Computed values

1. ZrMoS3Te (P3m1), at 4 GPa: r²SCAN+D3(BJ) lowest optical phonon at the zone centre (negative if imaginary) 34.90 cm⁻¹